Computed values

DFT (PBEsol) gives the band of the Si-H stretch of SiH bonded to three Si (one mode per cell) at the reacting site after the step Si-H* + HfCp(NMe2)3 → Si-Hf(C5H5)(NMe2)2* + HNMe2 on Si(100)-(2×1), with one H on each dimer atom (1.2 nm² cell) (remark: the product may have lower forms) a wave number (harmonic) of 2074 1/cm.

rev-vdW-DF2 gives the band of the symmetric Hf-O stretch of O bonded to two Hf (mixed with the skeletal bend at Hf bonded to three Cl and two O; one mode per cell) at the reacting site after the step Hf-O-H* + HfCl4 → Hf-O-HfCl3* + HCl (earlier: HfCl4 binds at O-H and loses Cl as HCl, then H2O replaces the grafted group's Cl with OH, releasing HCl (three times)) on α-cristobalite SiO2(101) with 4.9 single silanols per nm² (1.6 nm² cell) (remark: such values missed their lab check in r2SCAN+rVV10; the product may have lower forms; less sure, as it couples to atoms that were held) a wave number (harmonic) of 610 1/cm.

HSE06-D3(BJ) gives the band of the bend of NH bonded to two Si (the 3rd highest in wavenumber of 3 such; one mode per cell) at the reacting site after the step N-H* + SiMe3Cl → N-SiMe2Cl* + CH4 on β-Si$_3$N$_4$(0001) with NH$_2$ and NH coverages of 6.0 and 6.0 nm⁻² (1.5 nm² per periodic cell) (remark: such values missed their lab check in r2SCAN+rVV10; the product may have lower forms) a wave number (harmonic) of 919 1/cm.

HSE06 at r²SCAN's lattice gives Si on Hf's site next to interstitial H in monoclinic HfO2 (P21/c) (charge +1, C1 symmetry, local vibrational mode: the 2nd highest of 6, a bend or wag of H across its bond to O) a wave number within the harmonic approximation of 1108 1/cm.

r2SCAN meta-GGA predicts that N on O's site next to a vacancy of Al in theta-Al2O3 (C2/m) (charge +3, at a 3-fold site of O, Cs symmetry, local vibrational mode: the highest of 2) (remark: its lab check passed, but had no case like this) has a wave number within the harmonic approximation of 1136 1/cm and a harmonic LVM frequency (defect nitrogen as ¹⁵N instead of ¹⁴N) of 1109 1/cm.

ωB97X-D3(BJ) predicts that gaseous MoO2S (name: dioxosulfidomolybdenum) has an ω_1 (harmonic, 6 modes in ascending order) of 203 1/cm, an ω_2 (harmonic, 6 modes in ascending order) of 252 1/cm, an ω_3 (harmonic, 6 modes in ascending order) of 337 1/cm, an ω_4 (harmonic, 6 modes in ascending order) of 590 1/cm, an ω_5 (harmonic, 6 modes in ascending order) of 1016 1/cm and an ω_6 (harmonic, 6 modes in ascending order) of 1058 1/cm.